[HLE17] tetragonal CHN (I4mm), pressure: 2 GPa: calculated E_g (direct) = 7.129 eV
[LDA] Ga4In2Te5Se (Cm), (010) biaxial strain, ε_∥ = +3%, ε_⊥ = 0: calculated E_g (direct) = 0.721 eV
[HSE06] Yb2O2Se (P-3m1), pressure: 3 GPa (remark: 4f levels left out): calculated E_g (direct) = 3.185 eV, hole eff. mass (directional harmonic avg.) = 0.546 m₀, shear modulus (VRH average) = 79.59 GPa, isotropic Young's modulus in the Voigt–Reuss–Hill (VRH) scheme = 201.3 GPa, c11 = 237.8 GPa, c12 = 103.0 GPa
[HSE06+D3] C18H16Cl2N4O2S2 (P-1): calculated E_g (direct) = 3.638 eV
[HSE06] HgWO4 (I41/a): calculated E_g (direct) = 3.523 eV
[GW (G0W0 from PBE)] TlLaTe2 (R-3m): calculated E_g (direct) = 2.292 eV
[optB88-vdW] MoMg2O5 (Cmcm): calculated E_g (direct) = 2.100 eV
[B3LYP] GaPbBO4 (Pnma): calculated E_g (direct) = 4.945 eV
[DD-r2SCANH] SiCl4 (I-43m), pressure: 1.5 GPa: calculated E_g (direct) = 9.850 eV
[HSE06] GaHg2AuS4 (I-42m): calculated E_g (direct) = 0.583 eV
[HSE06+D3] C6N12O16 (P21/c), at 2 GPa: calculated E_g (direct) = 4.072 eV
[evGW0@PBEsol] Ga3AlAu4O8 (P1): calculated E_g (direct) = 1.127 eV